At the r2SCAN shifted to the HSE06 gap level, ordered MgSn0.5Si0.5N2 (I-42m) shows a direct absorption edge (α = 1 μm⁻¹) of 3.21 eV, a calculated onset–gap separation (E_onset − E_gap) of 0.55 eV, a direct absorption edge (α = 10 μm⁻¹) of 4.37 eV, a coefficient of direct absorption for 589 nm light of 0.00 per μm and a theoretical maximum power conversion efficiency of a 0.5 μm thick solar cell from direct absorption of 2.1 %. According to r2SCAN meta-GGA, SrNbF7 (P21/m) has a modulus of the niobium nuclear quadrupole coupling e²Qq/h of 26.6 MHz and a highest Nb NQR frequency of 4.41 MHz. According to r2SCAN meta-GGA, ZnIn2GaSn2 (Ibam) has a partial DOS of Zn 3d states at EF per eV and Zn atom of 0.011, a partial DOS of In 5s states at EF per eV and In atom of 0.14, a partial DOS of In 5p states at EF per eV and In atom of 0.31, a partial DOS of Ga 4s states at EF per eV and Ga atom of 0.14, a partial DOS of Ga 4p states at EF per eV and Ga atom of 0.28 and a partial DOS of Sn 5s states at EF per eV and Sn atom of 0.069. According to r2SCAN meta-GGA, InY2Na3O6 (C2/m) has a calculated E_gap of 3.87 eV.